Computed values

The lithium-indium pair (Li_{i}–In_{Hf}) in monoclinic hafnium(IV) oxide (charge -1, spin 1/2, about C1 symmetry, nucleus: Hf with 7 O at 2.08 to 2.24 Å, 3.23 Å from the atom with the most spin) was studied in PBEsol on HSE06 geometries (remark: hardly checked against measurements for such a metal; this charge is never the stable one; the orbital term is left out, and may be large; the isotropic part lacks core polarization), where its isotropic hyperfine coupling constant of ¹⁷⁷Hf equals -10.2 MHz and its dipolar ¹⁷⁷Hf hyperfine coupling constant T (A∥ = a_iso + 2T) equals 4.97 MHz.